Task: estimate the LDA result for rutile TiO2 with 1 Zr for Ti in 8 formula units ((101) film clamped to the lattice of MoO2, space group P1, the ideal rutile cell's axes, single domain at 0 K and fixed strain) (remark: the same calculation in r2SCAN+rVV10 missed its lab check; for one orientation of the dopants; the cell is polar, so this may be a frozen ferroelectric's response; undoped rutile TiO2 comes out much too soft).
Answer: smallest eigenvalue of the static dielectric tensor 116, principal static dielectric constant ε_2 (ε_1 ≤ ε_2 ≤ ε_3) 170 and largest principal zero-frequency dielectric constant 220

Task: estimate the CCSD(T)//ωB97X-D3(BJ) result for the gas-phase DI channel e⁻ + InClI2 → 2e⁻ + InI2⁺ + Cl (remark: not checked against measurements).
Answer: thermochemical threshold E_th(0 K) 10.98 eV